Formula & Space group & Case & Method & Result \\
\hline
monoclinic ordered P$_{2}$S$_{1.5}$Se$_{1.5}$ & Cm, monoclinic & -2.4% (001) biaxial strain & PBE+D3(BJ) & maximum first-shell Se–neighbour separation r$_{max}$ 2.578 angstrom; lattice strain Δd/d$_{0}$ of the (001) planes 1.161 % \\
monoclinic MoSeO$_{4}$ & P2/m, monoclinic & under 2.5 GPa & PBEsol & maximum first-shell Se–neighbour separation r$_{max}$ 2.080 angstrom; volume change -1.232 % \\
orthorhombic ordered CrSe$_{0.5}$Te$_{0.5}$ & Pmn2$_{1}$, orthorhombic & uniaxially strained by +0.8% along [100] & PBEsol & maximum first-shell Se–neighbour separation r$_{max}$ 2.609 angstrom; ⟨ε$_{⊥}$⟩ -0.350 % \\
orthorhombic ordered Sn$_{0.5}$Ge$_{0.5}$Se & Pmc2$_{1}$, orthorhombic & uniaxially strained by -3% along [100] & rVV10 & maximum first-shell Se–neighbour separation r$_{max}$ 2.892 angstrom; ⟨ε$_{⊥}$⟩ 1.314 % \\
Ge3SeTe2 & C2/m & at 4 GPa & r2SCAN & maximum first-shell Se–neighbour separation r$_{max}$ 2.802 angstrom; volume change -6.198 % \\
orthorhombic ordered CdS$_{0.5}$Se$_{0.25}$Te$_{0.25}$ & Pmm2, orthorhombic & - & rev-vdW-DF2 & maximum first-shell Se–neighbour separation r$_{max}$ 2.797 angstrom \\
monoclinic GeSSe & Cc, monoclinic & uniaxially strained by -1% along [001] & PBE & maximum first-shell Se–neighbour separation r$_{max}$ 2.397 angstrom; ⟨ε$_{⊥}$⟩ 0.303 % \\
orthorhombic Pb$_{3}$SeO$_{6}$ & Cmcm, orthorhombic & - & r2SCAN+rVV10 & maximum first-shell Se–neighbour separation r$_{max}$ 1.659 angstrom \\
monoclinic ordered Al$_{2}$Se$_{1.5}$Te$_{1.5}$ & P2/m, monoclinic & -0.5% (001) biaxial strain & PBE+D3(BJ) & maximum first-shell Se–neighbour separation r$_{max}$ 2.834 angstrom; lattice strain Δd/d$_{0}$ of the (001) planes 0.286 % \\
BiSbSeTe2 & Cm & -1% biaxial strain in the (001) plane & PBE+D3(BJ) & maximum first-shell Se–neighbour separation r$_{max}$ 2.891 angstrom; lattice strain Δd/d$_{0}$ of the (001) planes 0.947 % \\
Mo3VSe4Te4 & Cm & -0.5% uniaxial strain along [100] & r2SCAN+rVV10 & maximum first-shell Se–neighbour separation r$_{max}$ 2.542 angstrom; ⟨ε$_{⊥}$⟩ 0.045 % \\
Pb5Se3Te2 & C2/m & +0.5% biaxial strain in the (001) plane & PBEsol & maximum first-shell Se–neighbour separation r$_{max}$ 3.105 angstrom; lattice strain Δd/d$_{0}$ of the (001) planes -0.382 % \\
orthorhombic GaIn$_{2}$Te$_{2}$Se & Immm, orthorhombic & under 2 GPa & r2SCAN & maximum first-shell Se–neighbour separation r$_{max}$ 3.011 angstrom; volume change -3.590 % \\
monoclinic ordered MoReS$_{2.5}$Se$_{1.5}$ & Cm, monoclinic & +1.2% (100) biaxial strain & PBE+D3(BJ) & maximum first-shell Se–neighbour separation r$_{max}$ 2.545 angstrom; lattice strain Δd/d$_{0}$ of the (100) planes -0.743 % \\
orthorhombic ordered SnS$_{0.8}$Se$_{0.2}$ & Immm, orthorhombic & - & PBE & maximum first-shell Se–neighbour separation r$_{max}$ 3.008 angstrom \\
monoclinic ordered Sn$_{0.5}$Ge$_{0.5}$SSe & Pm, monoclinic & uniaxially strained by +1.6% along [001] & PBE+D3(BJ) & maximum first-shell Se–neighbour separation r$_{max}$ 2.695 angstrom; ⟨ε$_{⊥}$⟩ -0.499 % \\
CuInSSe & Pmm2 & -2.25% uniaxial strain along [100] & PBEsol & maximum first-shell Se–neighbour separation r$_{max}$ 2.587 angstrom; ⟨ε$_{⊥}$⟩ 0.768 % \\
monoclinic ordered In$_{0.5}$Ga$_{0.5}$Se$_{0.75}$Te$_{0.25}$ & Cm, monoclinic & +2% (100) biaxial strain & PBE+D3(BJ) & maximum first-shell Se–neighbour separation r$_{max}$ 2.705 angstrom; lattice strain Δd/d$_{0}$ of the (100) planes -1.510 % \\
orthorhombic ordered MoSe$_{1.5}$Te$_{0.5}$ & Imm2, orthorhombic & +1.5% (010) biaxial strain & PBE+D3(BJ) & maximum first-shell Se–neighbour separation r$_{max}$ 2.552 angstrom; lattice strain Δd/d$_{0}$ of the (010) planes -0.666 % \\
orthorhombic Ga$_{2}$ZnSe$_{4}$ & Ama2, orthorhombic & - & PBEsol & maximum first-shell Se–neighbour separation r$_{max}$ 2.488 angstrom \\
monoclinic Ag$_{3}$Na$_{3}$K$_{2}$Se$_{4}$ & Cm, monoclinic & -1% (001) biaxial strain & PBE & maximum first-shell Se–neighbour separation r$_{max}$ 2.859 angstrom; lattice strain Δd/d$_{0}$ of the (001) planes 0.741 % \\
monoclinic ordered W$_{0.5}$Mo$_{0.5}$SeTe & P2$_{1}$/m, monoclinic & -0.8% (001) biaxial strain & PBE+D3(BJ) & maximum first-shell Se–neighbour separation r$_{max}$ 2.656 angstrom; lattice strain Δd/d$_{0}$ of the (001) planes 1.044 % \\
α-SnSe & Pnma & - & rev-vdW-DF2 & maximum first-shell Se–neighbour separation r$_{max}$ 2.826 angstrom \\
orthorhombic Hf$_{3}$P$_{2}$Se$_{2}$S & Amm2, orthorhombic & under 1.5 GPa & PBE & maximum first-shell Se–neighbour separation r$_{max}$ 2.620 angstrom; volume change -1.595 % \\